According to HSE06 on r²SCAN geometries, a Zn atom (neighbours O at 1.96, 1.97, 1.98 and 2.01 Å; nearest metal Zn at 2.89 Å; 5.02 Å from the defect) at an O vacancy (charge +1; the missing O was bonded to 2 In and 1 Ga; nearest metals Ga at 1.9 Å, In at 2.0 Å, In at 2.5 Å, Ga at 3.3 Å and In at 3.7 Å) in a-InGaZnO4 (low density, 4.75 g/cc) (remark: not checked against measurements; a learned potential made the glass; the isotropic part lacks core polarization; this form is never the stable one in HSE06) has a ⁶⁷Zn isotropic hyperfine parameter A_iso of 10.8 MHz, a ⁶⁷Zn hyperfine coupling A_xx (smallest-magnitude principal value) of 10.1 MHz, a ⁶⁷Zn hyperfine principal value (intermediate in magnitude) of 10.2 MHz and a principal ⁶⁷Zn hyperfine coupling constant of largest magnitude of 12.1 MHz.
At the LAK on r²SCAN geometries level, a Zn atom (neighbours O at 1.98, 2.01 and 2.02 Å; nearest metal Zn at 2.58 Å; 1.64 Å from the defect) with the most spin in its sphere at an O vacancy (charge +1; the missing O was bonded to 4 Zn; nearest metals Zn at 1.6 Å, Zn at 2.1 Å, Zn at 2.7 Å, Zn at 2.7 Å and Ga at 3.2 Å) in amorphous Ga-Zn oxide (Ga:Zn = 1:5) (remark: not checked against measurements; a learned potential made the glass; the isotropic part lacks core polarization; this form is never the stable one in HSE06) shows a ⁶⁷Zn isotropic hyperfine parameter A_iso of 284 MHz, a ⁶⁷Zn hyperfine coupling A_xx (smallest-magnitude principal value) of 271 MHz, a ⁶⁷Zn hyperfine principal value (intermediate in magnitude) of 276 MHz and a principal ⁶⁷Zn hyperfine coupling constant of largest magnitude of 307 MHz.
According to LAK on r²SCAN geometries, a Zn atom (neighbours O at 1.87, 1.92 and 1.95 Å; nearest metal Zn at 2.86 Å; 2.2 Å from the defect) at an O vacancy (charge +1; the missing O was bonded to 1 Ga and 3 Zn; nearest metals Zn at 1.7 Å, Zn at 1.9 Å, Zn at 2.2 Å, Zn at 2.9 Å and Ga at 2.9 Å) in amorphous In-Ga-Zn oxide (In:Ga:Zn = 1:3:6) (remark: not checked against measurements; a learned potential made the glass; the isotropic part lacks core polarization; this form is never the stable one in HSE06) has a ⁶⁷Zn isotropic hyperfine parameter A_iso of 75.0 MHz, a ⁶⁷Zn hyperfine coupling A_xx (smallest-magnitude principal value) of 64.0 MHz, a ⁶⁷Zn hyperfine principal value (intermediate in magnitude) of 69.0 MHz and a principal ⁶⁷Zn hyperfine coupling constant of largest magnitude of 91.0 MHz.
According to LAK on r²SCAN geometries, a Zn atom (neighbours O at 1.92, 1.93 and 1.96 Å; H at 1.70 Å; nearest metal Zn at 2.79 Å; 1.7 Å from the defect) at an O vacancy holding two H (charge +1; as two H on metals; the missing O was bonded to 1 Ga and 2 Zn; nearest metals Ga at 1.9 Å, Zn at 2.0 Å, Zn at 2.2 Å, Zn at 3.2 Å and Ga at 3.3 Å) in amorphous In-Ga-Zn oxide (In:Ga:Zn = 1:1:2) (remark: a learned potential made the glass; the structure isn't a minimum in HSE06; the isotropic part lacks core polarization; this form is never the stable one in HSE06) has a ⁶⁷Zn isotropic hyperfine parameter A_iso of -7.3 MHz, a ⁶⁷Zn hyperfine coupling A_xx (smallest-magnitude principal value) of 13.2 MHz, a ⁶⁷Zn hyperfine principal value (intermediate in magnitude) of -13.4 MHz and a principal ⁶⁷Zn hyperfine coupling constant of largest magnitude of -21.9 MHz.